Calculated properties

* VSn2PtS8 in P-3m1: rev-vdW-DF2 theoretical electronic band gap 0.00 eV
* TiCu5As in P4/mmm: r2SCAN meta-GGA density of states within about 0.2 eV of the Fermi energy 0.668 states/eV per atom